| Compound | Symmetry | System | Functional | Density of states within about 0.2 eV of the Fermi level [states/eV per atom] | Energy relative to the unstrained cell [meV/atom] | Mean in-plane stress, positive in tension [GPa] |
|---|---|---|---|---|---|---|
| TiHfB2 | P2_1/m | (001) plane strained biaxially by +1%, remaining dimensions unchanged | DFT (PBE) | 0.520 | 3.122 | 4.720 |